Simulation summary

- CaSn$_2$Te$_3$ (Immm, No. 71): HSE06 computed min. direct gap 0.97 eV, computed band gap including spin-orbit coupling 0.75 eV, computed E$_g$^dir (with SOC) 0.75 eV
- KNbI$_3$Cl$_3$ (R3m, No. 160): r2SCAN+rVV10 VBM-referenced center of mass of the occupied Cl 3p partial DOS -3.14 eV